Simulation summary

Task: estimate the HSE06 on r²SCAN geometries result for the monoclinic β polymorph of Ga2O3 (C2/m) with Ga-site As doping (site fraction 8.33%, dopant density 3.2×10²¹/cm³) (periodic neutral impurity centers of C_1h symmetry, 6 O in the first coordination shell, pristine r2SCAN lattice vectors, non-SOC calculation) (remark: not checked against measurements).
Answer: calculated centre of gravity of the impurity band in the band gap above the top of the valence band 2.06 eV, calculated E_min − E_VBM for the impurity band in the gap 1.53 eV, calculated in-gap impurity band maximum above the valence band edge 2.22 eV, occupied fraction of the impurity-derived gap states 100 %, projection of the in-gap impurity band onto the As atom 31 % and contribution from the neighbours of As to the impurity band in the band gap 58 %

Q: What does LAK on r²SCAN geometries give for R3m InGaZnO4 with Ta substituted for 6.25% of the Zn atoms (7.7×10²⁰ cm⁻³) (crystalline, Ga and Zn in distinct layers, ordered neutral dopants, lattice constants fixed at pristine r2SCAN values, dopant site symmetry m, SOC neglected) (remark: the same calculation in HSE06 missed its lab check)?
A: The shift of the absorption onset to higher energy on filling the rigid bands of the undoped host with as many electrons is 1.711 eV, the optical mass m_opt of the unperturbed host bands filled to the same electron concentration is 0.598 m0 and the bare plasma frequency ω_p of the pristine host under rigid-band n-type doping to the same carrier density is 2.30 eV.

Task: estimate the r²SCAN on r²SCAN+rVV10 geometries result for a Ru atom (bonded to 5 O, and to 2 Ru of the surface) of intact adsorbed Ru(acac)3 on bare Ru(0001) slab (adsorption density 0.63 nm⁻²) (remark: partly dissociated, with a bond stretched by over 18%).
Answer: ground-state QTAIM charge of Ru 1.12 e, Q_Bader of Ru (final state, incl. core-hole charge) 0.80 e and ΔN_Bader of the adsorbate (core-hole state minus ground state, overestimates charge transfer) 1.08

Task: estimate the r²SCAN+rVV10 result for the band of the N-H stretch of weakly hydrogen-bonded NH bonded to Al and Hf (one mode per cell) at the reacting site after the step N-H* + Hf(NMe2)4 → N-Hf(NMe2)3* + HNMe2 on (NH2 + H)/AlN(10-10) at full coverage (one NH2 atop each surface Al, one H atop each surface N) (cell area 0.9 nm²) (remark: the product may have lower forms).
Answer: average bond length for the stretching mode 1.024 Å and H···N hydrogen bond distance 2.54 Å

Q: What does r2SCAN meta-GGA give for Zr-doped rutile GeO2 (P42/mnm) with 6.25% of the Ge sites substituted (2.2×10²¹ cm⁻³) (periodic array of neutral dopants, at the undoped r2SCAN lattice, site symmetry mmm) (remark: not checked against measurements)?
A: The average first-shell distance around zirconium is 2.031 Å, the shortest Zr nearest-neighbor distance is 2.028 Å, the largest first-shell Zr–neighbor separation is 2.038 Å, the shift of Zr away from its nominal lattice site is 0.00 Å and the average bond length of the replaced host atom before doping is 1.888 Å.

Q: What does ωB97M-V/C-PCM//B3LYP-D4 give for HF2⁻ attack on a Ge(OH)3-OGe(OH)3 cluster representing GeO2 with Ge–O bond rupture in aqueous medium (2 extra explicit H2O, [etchant] = 1 M, associative pathway) (remark: this method missed its lab check; the change with temperature is unreliable)?
A: The log₁₀(k_TST/s⁻¹) per bond (80 °C, [etchant] = 1 M) is 10.1.

Q: What does optB88-vdW on rev-vdW-DF2 geometries give for an ordered monolayer of the carboxylic acid C8H8O2 (R-COOH → RCOO* + ½ H2, R = benzyl) on adsorbate-free Cu(111) surface (areal density 5.21 nm⁻², 2-molecule supercell) (remark: this kind of calculation missed its lab check; such changes were mostly too negative; noisy by about 0.05 eV)?
A: The change in work function after coating (Δφ) is -0.75 eV.

Task: estimate the r²SCAN on r²SCAN+rVV10 geometries result for an F atom (bonded to S, and to Zr of the surface) of intact adsorbed SF6 on hydroxylated monoclinic ZrO2(-111), with 4.5 bridging OH per nm² (coverage 0.75 per nm²) (remark: less sure, as electrons probably drifted into a level that the hole pulls down).
Answer: Q_Bader of F (final state, incl. core-hole charge) 0.02 e and ΔN_Bader of the adsorbate (core-hole state minus ground state, overestimates charge transfer) 0.13

Task: estimate the HSE06 hybrid DFT result for interstitial Fe in α-Al2O3 [R-3c] (in its lowest form at each charge) (remark: the supercell may bias an open shell's anisotropy; not checked against measurements).
Answer: ∂E^f/∂ε_biax, (001) plane, tensile ε > 0, q = +1, E_F = VBM -132 meV/% and strain sensitivity of the charged-state formation energy at the VBM, q = +1, uniaxial tensile stress along [100], signed per unit tensile strain -46 meV/%

Q: What does rev-vdW-DF2//r²SCAN+rVV10 give for the reaction Cu* + HfCl4(g) → [1 Hf in Cu's place, with 3 Cl adsorbed]* + CuCl(g) at a top Cu atom (originally bonded to 1 O) on clean Cu2O(111) slab (1.24 nm² surface cell) (remark: not checked against measurements; a state may be metastable)?
A: The reaction energy ΔE of the surface conversion is -1.14 eV.

Q: What does r²SCAN+rVV10 with HSE06 band edges give for an interstitial chlorine atom (Cl(i)) in ordered Mg0.75Cd0.25Te [P-43m] (atomically ordered alloy, growth limit most favourable to defect formation, chlorine chemical potential of -2.36 eV measured from the element) (remark: a lower state may be missing; the guest may have taken a host atom's site; not checked against measurements)?
A: The formation energy (charge +1, Fermi level at VBM) is 1.10 eV.

Q: What does r2SCAN meta-GGA give for zinc-site calcium (Ca(Zn)) in ordered Mg0.25Zn0.75Se [P-43m] (ordered alloy)?
A: The Q_Bader(Ca), q = 0 is 1.48 e.

Task: estimate the DD-PBE0 on HSE06 geometries result for Cr on Ga's site in zinc-blende GaP [F-43m] (charge 0, spin 3/2, about C3v symmetry, nucleus: Cr with 4 P at 2.36 to 2.38 Å, part of the defect and with the most spin).
Answer: atomic spin population (Voronoi partitioning) 3.151 electrons

Q: What does r2SCAN meta-GGA give for Fe on Ga's site with added H near the interface of SiO2 on the polar faces of GaN (3.2 Å into the GaN from interface 1, the Ga face, (0001), of GaN against SiO2) (remark: one site in one model; its depth differs with its charge; not checked against measurements)?
A: The thermodynamic charge transition level ε(+1/0) referenced to the GaN valence band maximum is 0.74 eV.

Q: What does HISS give for a tantalum–hydrogen defect pair (Ta(Hf)–H(i)) in ordered Hf0.5Zr0.5O2 [Pc] (total spin moment of 1 μB in the -1 charge state and 0 μB in the -2 charge state, with a metastable structure in the -2 charge state) (remark: a lower electronic state was found; the host also self-traps holes; such values missed their lab check)?
A: The vertical transition energy for radiative hole capture, initial charge state -2 is 4.65 eV.

Q: What does r2SCAN meta-GGA give for a magnesium–titanium defect pair (Mg(Hf)–Ti(Hf)) in monoclinic hafnium oxide (μ_tot(q = -1) = 1 μB, μ_tot(q = -2) = 0 μB) (remark: one charge is never the lowest (negative U); this method missed its lab check)?
A: The (-1/-2) double acceptor level above the valence band is 0.36 eV and the (-1/-2) double acceptor level below the conduction band is 4.22 eV.

Task: estimate the HSE06 ΔSCF on r²SCAN geometries result for a Ga atom (with a share of the trapped electrons; neighbours O at 1.89, 1.89 and 1.99 Å; nearest metal Ga at 2.43 Å; 1.57 Å from the defect) at an O vacancy (charge 0; the missing O was bonded to 3 Ga; nearest metals Ga at 1.5 Å, Ga at 1.6 Å, Ga at 2.6 Å, Ga at 3.5 Å and Zn at 3.5 Å) in amorphous InGaZnO_x (In/Ga/Zn molar ratio 1/4/1) (remark: not checked against measurements; a learned potential made the glass).
Answer: Ga 2p chemical shift in binding energy, referenced to the average of all Ga sites in the defect-free film -0.16 eV

Q: What does optB88-vdW on rev-vdW-DF2 geometries give for an ordered monolayer of the thiol C11H24S (R-SH → RS* + H*, R = undecyl, H* on a surface anion) on pristine (110) surface of rutile TiO2 (areal density 2.61 nm⁻², 1-molecule supercell) (remark: this kind of calculation missed its lab check; sensitive to the slab's thickness; such changes were mostly too negative)?
A: The WF shift vs. uncoated substrate (flat-band vacuum-level step) is -0.68 eV.

Task: estimate the optB88-vdW//rev-vdW-DF2 result for NH2 adsorbed on Al/Co-terminated CoAl(110) precovered with 3.3 I per nm² (0.91 nm² cell) (remark: the same calculation in rev-vdW-DF2 missed its lab check on clean surfaces).
Answer: formation energy w.r.t. NH3(g) + H2(g) -0.79 eV and adsorption energy difference from the bare surface (positive if weaker) -0.13 eV

Q: What does RPBE on r²SCAN+rVV10 geometries give for a ferroelectric o-phase (Pca21) Hf0.5Zr0.5O2 (001) layer between two grounded N-terminated TiN (111) contacts (d = 10 cation planes, ordered cation sublattice, B1-phase TiN strained to be commensurate with the film, one domain, abrupt junctions, P referred to the cubic fluorite parent phase) (remark: the same calculation in HSE06 missed its lab check; an electrode reconstructed)?
A: The φ_Bn at the interface where P points from the electrode into the film is 2.35 eV, the Φ_n (P pointing toward the interface) is 3.92 eV, the p-type Schottky barrier with polarisation pointing away from the interface is 1.82 eV and the hole injection barrier at the electrode to which the polarization points is 0.25 eV.

Q: What does G0W0@ωB97X-D3(BJ)//ωB97X-D3(BJ) give for gaseous PtOCl2 (name: dichlorooxoplatinum) (remark: not checked against measurements; a ground state's spin is unsure)?
A: The ionization energy of occupied level 25, counted from the highest, degenerate levels grouped is 25.5 eV, the ionization energy of occupied level 26, counted from the highest, degenerate levels grouped is 29.8 eV and the ionization energy of occupied level 27, counted from the highest, degenerate levels grouped is 32.1 eV.

Q: What does LC-ωPBE-D3(BJ)/SMD//B3LYP-D4 give for the aqueous oxidation of the Si-Si bond of SiHF2-SiH3 (a cluster model of silicon) by H2O2 with HF (3 further explicit waters, etchant at 1 mol/L, its parts already together, multistep oxidation) (remark: this method missed its lab check)?
A: The relative Gibbs energy of the pre-reactive complex (25 °C, separated reactants as zero) is 21.4 kJ/mol, the relative Gibbs energy of the intermediate adduct (25 °C, separated reactants taken as zero) is 35.4 kJ/mol, the ΔG_TS2 relative to the separated reactants, 2 Si-O bond formations with Si-Si and O-O scission, 25 °C is 74.9 kJ/mol and the ΔG_PC relative to isolated reactants (T = 25 °C) is -540.0 kJ/mol.

Q: What does ωB97X-D3(BJ) give for the saddle point for the gas-phase TaBr5 + SiH(CH3)3 → TaHBr4 + SiBr(CH3)3 ligand-exchange reaction (singlet reaction channel)?
A: The length of the forming Si–Br bond is 2.57 Å and the MBO of the forming Si–Br bond is 0.55.

Task: estimate the HSE06 hybrid DFT result for C on O's site in hexagonal La2O3 [P-3m1] (net spin 0 μB at charge +6 and 1 μB at charge +5, in a metastable form at charge +6) (remark: one charge is never the lowest (negative U); an unsure charge correction).
Answer: (+6/+5) transition level above the valence band 2.92 eV and (+6/+5) transition level below the conduction band 2.32 eV